Computed values

Compound	Case	Theory	Result
corundum (Al2O3)	N–Mg defect pair (N_O–Mg_Al), charge 0, spin 1, about C1 symmetry, nucleus: Mg with 5 O at 1.90 to 2.13 Å and 1 N at 2.30 Å, part of the defect, 2.3 Å from the atom with the most spin	r²SCAN on HSE06 geometries	quadrupole coupling eQVzz/h of ²⁵Mg 7.76 MHz; net spin on the atom (in its Voronoi cell) 0.016 electrons
diamond (C)	O–Mg defect pair (O_C–Mg_C), charge -1, spin 1/2, about Cs symmetry, nucleus: C with 4 C at 1.53 to 1.54 Å, 3.7 Å from the atom with the most spin, mean of 2 alike	hybrid DFT (HSE06)	isotropic ¹³C hyperfine coupling a 11.9 MHz; axial ¹³C hyperfine coupling b (A∥ = a + 2b) 1.46 MHz; net spin on the atom (in its Voronoi cell) 0.010 electrons; net s spin on the atom (in its PAW sphere) 0.002 electrons; net p spin on the atom (in its PAW sphere) 0.006 electrons